NdMg4Pt3In [Amm2] / r2SCAN / formation energy from the elements: -0.79 eV per atom
NbV2Co3 intermetallic [R3m] / LDA / volume per atom: 11.8 Å³ per atom
rubidium palladium carbide Rb2PdC2 [P-3m1], compare: mixture / RPBE against the same mixture / RPBE energy relative to the mixture of competing phases: 18 meV per atom
alpha-diiron trioxide / PBE / ρ_calc: 4.95 g/cm^3 / cohesive energy per atom: 4.86 eV per atom; vs expt.: density = 5.25 g/cm³ (hexagonal, 298 K), cohesive energy = 5.04 eV per atom (heats of formation)
SrPdB2O5 [C2] / r2SCAN / formation energy from the elements: -2.28 eV per atom
potassium copper telluride KCuTe [P6_3/mmc] / r2SCAN / volume per atom: 28.7 Å³ per atom
NaWO3 [Im-3] / r2SCAN / calculated band gap: 0.00 eV
bismuth iron oxide [P4_1] / r²SCAN+U / ρ_calc: 7.65 g/cm^3 / E_compound − E_competing phases: 9 meV per atom; vs expt.: BiFeO3 (R3c): density = 8.38 g/cm³ (bulk)